Within r2SCAN+rVV10, Y<sub>2</sub>CrAgC (P4/mmm) is found to have a density of states within about 0.4 eV of the Fermi energy of 0.414 states/eV per atom, a degree of spin polarisation around E<sub>F</sub> of -4.84 % and a largest local spin magnetic moment μ<sub>spin</sub> of 2.466 μB. YPd<sub>6</sub>Sb (P4/mmm) was studied in DFT (PBEsol), where its density of states within about 0.4 eV of the Fermi energy equals 0.427 states/eV per atom. A neutral La-on-Y antisite in LaYAsSb (R3m) (28-atom cell) was studied in HSE06 hybrid DFT, where its density of states within about 0.4 eV of the Fermi energy equals 0.093 states/eV per atom. Within mBEEF, Zr<sub>3</sub>SnSe<sub>6</sub>Te<sub>2</sub> (P1) is found to have a density of states within about 0.4 eV of the Fermi energy of 0.215 states/eV per atom. Zr<sub>Sc</sub> in ScTiCu<sub>4</sub>Al<sub>2</sub> (Fddd) (substitution level 1/4) was studied in DFT (PBEsol), where its density of states within about 0.4 eV of the Fermi energy equals 0.340 states/eV per atom. A neutral Si vacancy (site 3 of 4) in W3MoSi8 (P4/mmm) (48-atom cell) was studied in r2SCAN meta-GGA, where its density of states within about 0.4 eV of the Fermi energy equals 0.228 states/eV per atom. A neutral Te vacancy in Pd7Te (Fm-3m) (32-atom cell) was studied in SG4, where its density of states within about 0.4 eV of the Fermi energy equals 1.281 states/eV per atom. Mg<sub>Fe</sub> in Fe<sub>3</sub>Ge (Pm-3m) (substitution level 1/24) was studied in r2SCAN meta-GGA, where its density of states within about 0.4 eV of the Fermi energy equals 0.535 states/eV per atom, its degree of spin polarisation around E<sub>F</sub> equals -5.99 %, its net spin magnetic moment per cell equals 56.16 μB and its largest local spin magnetic moment μ<sub>spin</sub> equals 2.566 μB. Within r2SCAN meta-GGA, a 2D form of VMn<sub>3</sub>Te<sub>8</sub> is found to have a density of states within about 0.4 eV of the Fermi energy of 0.406 states/eV per atom, a degree of spin polarisation around E<sub>F</sub> of 69.53 % and a largest local spin magnetic moment μ<sub>spin</sub> of 3.641 μB. A neutral V interstitial in MgInVCl6 (P312) (27-atom cell) was studied in r2SCAN+rVV10, where its density of states within about 0.4 eV of the Fermi energy equals 0.274 states/eV per atom, its degree of spin polarisation around E<sub>F</sub> equals 99.57 %, its net spin magnetic moment per cell equals 11 μB and its largest local spin magnetic moment μ<sub>spin</sub> equals 2.438 μB. Within r2SCAN-L, neutral H<sub>i</sub> in Pd<sub>4</sub>AuAl (C2/m) (36-atom supercell) is found to have a density of states within about 0.4 eV of the Fermi energy of 0.488 states/eV per atom. Ti<sub>Sc</sub> (next to 2 Hf, 9 Sc and 1 Zr) in Sc<sub>8</sub>Hf<sub>2</sub>Zr (P-1) (substitution level 1/24) was studied in DFT (PBEsol), where its density of states within about 0.4 eV of the Fermi energy equals 1.497 states/eV per atom. Sb substituting for Te (site 3 of 8) in HfZr2PtTe8 (P3m1) (1 in 32) was studied in rVV10, where its density of states within about 0.4 eV of the Fermi energy equals 0.311 states/eV per atom. Within rVV10, As substituting for Te (site 1 of 2) in Pt4SSe5Te2 (P3m1) (1 in 6) is found to have a density of states within about 0.4 eV of the Fermi energy of 0.331 states/eV per atom. Within BLYP, Rh5Cu2 (Immm) is found to have a density of states within about 0.4 eV of the Fermi energy of 1.294 states/eV per atom. Within DFT (PBEsol), neutral Ti<sub>Ta</sub> in Sr<sub>2</sub>TiTaO<sub>6</sub> (Fm-3m) (40-atom supercell) is found to have a density of states within about 0.4 eV of the Fermi energy of 0.184 states/eV per atom. Neutral Ca<sub>Sr</sub> in SrCaCuGe<sub>2</sub>Si (Fmmm) (24-atom supercell) was studied in r2SCAN+D3(BJ), where its density of states within about 0.4 eV of the Fermi energy equals 0.208 states/eV per atom. Within r2SCAN meta-GGA, Ga<sub>As</sub> in Pd<sub>7</sub>InSb<sub>2</sub>As<sub>2</sub> (C2/m) (substitution level 1/8) is found to have a density of states within about 0.4 eV of the Fermi energy of 0.362 states/eV per atom. Ba<sub>La</sub> in La<sub>2</sub>Cu<sub>2</sub>O<sub>5</sub> (Pbam) (substitution level 1/8) was studied in r2SCAN meta-GGA, where its density of states within about 0.4 eV of the Fermi energy equals 0.228 states/eV per atom. Within HISS, Cd substituting for Mg in MgScIrPt (P4mm) (1 in 8) is found to have a density of states within about 0.4 eV of the Fermi energy of 0.168 states/eV per atom. In2GaTe3 (P-3m1) was studied in r2SCAN+rVV10 (remark: doubtful), where its density of states within about 0.4 eV of the Fermi energy equals 0.426 states/eV per atom. Within r2SCAN meta-GGA, neutral V<sub>Te</sub> (site 3 of 3) in Mo<sub>2</sub>Re<sub>2</sub>S<sub>5</sub>Te<sub>3</sub> (Pm) (48-atom supercell) is found to have a density of states within about 0.4 eV of the Fermi energy of 0.362 states/eV per atom. Within HSE06 hybrid DFT, Fe<sub>Ni</sub> in ZrNi<sub>2</sub>Si<sub>2</sub> (I4/mmm) (substitution level 1/10) is found to have a density of states within about 0.4 eV of the Fermi energy of 0.378 states/eV per atom. Zr<sub>4</sub>Pt<sub>4</sub>SiGe<sub>3</sub> (Pm) was studied in MGGAC (remark: doubtful: the average over energy may be far from the value at the Fermi level itself, and can even change the other way), where its density of states within about 0.4 eV of the Fermi energy equals 0.236 states/eV per atom.